Computed values

hybrid DFT (HSE06) predicts that the (As_C + C_i) complex in cubic carbon in Fd-3m, cubic (charge 0, spin 1/2, about Cs symmetry, nucleus: C with 4 C at 1.50 to 1.56 Å, 2.17 Å from the atom with the most spin, mean of 2 alike) (remark: its atoms moved far from the named sites) has a ¹³C hyperfine A-tensor eigenvalue closest to zero of 39.1 MHz, a middle principal component of the carbon-13 HFC tensor (ordered by magnitude) of 39.8 MHz, a largest-magnitude principal component of the carbon-13 HFC tensor of 51.2 MHz and a core spin-polarisation contribution to the ¹³C Fermi contact term of -2.57 MHz.
hybrid DFT (HSE06) gives As on Si's site next to vanadium (V, which isn't a vacancy) on Si's site in 4H-SiC in P63mc (4H polytype, charge +1, spin 1/2, on the hexagonal site of Si and the quasi-cubic site of Si, about Cs symmetry, nucleus: C with 3 Si at 1.86 to 1.89 Å and 1 V at 1.94 Å, 1.94 Å from the atom with the most spin, mean of 2 alike) a ¹³C hyperfine A-tensor eigenvalue closest to zero of -16.5 MHz, a middle principal component of the carbon-13 HFC tensor (ordered by magnitude) of -19.0 MHz, a largest-magnitude principal component of the carbon-13 HFC tensor of -19.6 MHz and a core spin-polarisation contribution to the ¹³C Fermi contact term of 4.45 MHz.